Simulation summary

With r2SCAN, we obtain for orthorhombic Ti3WCN (Imm2, No. 44) a density of 7.657 g/cm³, a mean distance to the nearest neighbour of 2.043 Å, a lattice constant a of 4.132 Å, a lattice constant b of 4.266 Å, a lattice constant c of 8.696 Å and a mean distance from the W site to its 3 nearest neighbours of 2.061 Å.

Calculations on tetragonal Fe4Ga3 (I4/mmm, No. 139) with r2SCAN yield a density of 7.943 g/cm³, a mean distance to the nearest neighbour of 2.526 Å, a lattice constant a of 3.097 Å, a lattice constant c of 18.86 Å and a mean distance from the Ga site to its 14 nearest neighbours of 2.765 Å.